Within rev-vdW-DF2, an ordered monolayer of the carboxylic acid C9H18O2 (R-COOH → RCOO* + H*, R = octyl, H* on a surface anion) on bare Cu2O(111) (3.23 molecules per nm², 1 per cell) (remark: this kind of calculation missed its lab check; such tilts were far too large; a non-stoichiometric surface may be more stable; protons moved, so the layer isn't quite the equation's product; includes a rearrangement of the surface) is found to have a chain tilt angle from the surface normal of 53 degrees.